Computed values

At the mBEEF level, 1T-titanium diselenide (P-3m1) shows a DOS near EF (about ±0.4 eV) of 0.268 states/eV per atom.
At the GGA-PBEsol level, a neutral C interstitial in Sc2AgGa (Fm-3m) (32-atom cell) shows a DOS near EF (about ±0.4 eV) of 0.753 states/eV per atom.
At the LDA level, BaNiSiGe (Pm) shows a DOS near EF (about ±0.4 eV) of 0.614 states/eV per atom.
At the rVV10 level, a neutral selenium-on-tellurium antisite defect in Hf3 S2 Se1 Te3 (P31m) (cell size N_atoms = 27) shows a DOS near EF (about ±0.4 eV) of 0.219 states/eV per atom.
At the r²SCAN level, a substitutional nickel impurity at the aluminum site in MnAl (manganese aluminum) (Pm-3m) (site fraction 1/16) shows a DOS near EF (about ±0.4 eV) of 0.631 states/eV per atom, a spin polarization near the Fermi level of -22.63 %, a net magnetic moment of the simulation cell (spin only) of 46.67 μB and a maximum site-projected spin moment of 3.018 μB.
According to GGA-PBEsol, a neutral silicon-on-copper antisite defect in Cu1 Rh1 Sc1 Si2 (I-4m2) (cell size N_atoms = 25) has a DOS near EF (about ±0.4 eV) of 0.499 states/eV per atom.
At the r²SCAN level, a substitutional rhenium impurity at the germanium site in L12 Fe3Ge (site fraction 1/8) (remark: doubtful) shows a DOS near EF (about ±0.4 eV) of 0.581 states/eV per atom, a spin polarization near the Fermi level of -16.64 %, a net magnetic moment of the simulation cell (spin only) of 61.12 μB and a maximum site-projected spin moment of 2.747 μB.
According to GGA-PBEsol, Be1 Cr4 Ru8 Sn3 (Pm-3m) (remark: not the ground state) has a DOS near EF (about ±0.4 eV) of 0.720 states/eV per atom, a spin polarization near the Fermi level of 77.86 %, a maximum site-projected spin moment of 2.395 μB, a magnetocrystalline anisotropy energy (MAE, easy axis positive) of 0.000 meV atom⁻¹, a volumetric magnetocrystalline anisotropy Kmc (positive for easy axis, negative for easy plane) of 0.000 MJ/m³ and an orbital moment of the most magnetic element of 0.004 μB.
According to SG4, C2 Si1 Ti2 V2 (C2/m) has a DOS near EF (about ±0.4 eV) of 0.635 states/eV per atom.
According to r²SCAN, Al3 Ir1 Ti2 (P6_3/mmc) has a DOS near EF (about ±0.4 eV) of 0.591 states/eV per atom, a spin polarization near the Fermi level of 15.18 % and a maximum site-projected spin moment of 1.016 μB.
According to r²SCAN, Ni1 Pt3 V6 (Amm2) has a DOS near EF (about ±0.4 eV) of 0.849 states/eV per atom.
According to GGA-PBEsol, a neutral lanthanum-on-yttrium antisite defect in La1 O2 Sb1 Y1 (I4mm) (cell size N_atoms = 25) has a DOS near EF (about ±0.4 eV) of 0.165 states/eV per atom.
At the GGA-PBEsol level, CmCd3O4 (Pm-3m) (remark: doubtful) shows a DOS near EF (about ±0.4 eV) of 0.404 states/eV per atom and a spin polarization near the Fermi level of -72.28 %.
According to HISS, a neutral tin-on-tungsten antisite defect in ordered WSnS3.5Se0.5 (Cm) (cell size N_atoms = 36) has a DOS near EF (about ±0.4 eV) of 0.183 states/eV per atom.
According to HSE, a substitutional mercury impurity at the zinc site in Cu2 Sc3 Zn3 (P-62m) (site fraction 1/9) has a DOS near EF (about ±0.4 eV) of 0.614 states/eV per atom.
At the SCAN+rVV10 level, a neutral C vacancy in Ti4CSb2P (P-3m1) (32-atom cell) shows a DOS near EF (about ±0.4 eV) of 0.627 states/eV per atom.